{"formula": "ordered Hf0.5Zr0.5O2", "sg": "No. 12", "xc": "HSE", "theoretical VBM–CBM gap [eV]": 5.7}
{"formula": "Ge4SSe3", "sg": "P4/mmm", "xc": "GGA-PBE", "bulk modulus [GPa]": 59}